DFT results

oxygen interstitial near the heterointerface of an amorphous Al₂O₃ film on amorphous InGa₃Zn₂O₈, 1.9 Å into the amorphous InGa3Zn2O8 from interface 1, bonded to 2 Ga + 1 Zn at charge +1, bonded to 1 Ga + 1 In + 1 Zn at charge -2; HSE (remark: one site in one model; the defect moves or rebonds away from this site; this method missed its lab check); transition level above valence band of amorphous InGa3Zn2O8 (+1/0) 1.63 eV; transition level below conduction band of amorphous InGa3Zn2O8 (+1/0) 1.23 eV; transition level above valence band of amorphous Al2O3 (+1/0) 1.38 eV; transition level below conduction band of amorphous Al2O3 (+1/0) 4.06 eV
interstitial O near the interface of amorphous HfO2 on amorphous InGa3Zn2O8, 0.3 Å into the amorphous InGa3Zn2O8 from interface 1, bonded to 1 O + 2 Zn at charge +1, bonded to 2 Hf + 2 Zn at charge -2; HSE (remark: one site in one model; the glass itself may hold the carrier; includes a wider rearrangement of the stack; this method missed its lab check); transition level above valence band of amorphous InGa3Zn2O8 (0/-2) 1.94 eV; transition level below conduction band of amorphous InGa3Zn2O8 (0/-2) 0.92 eV; transition level above valence band of amorphous HfO2 (0/-2) 1.38 eV; transition level below conduction band of amorphous HfO2 (0/-2) 4.17 eV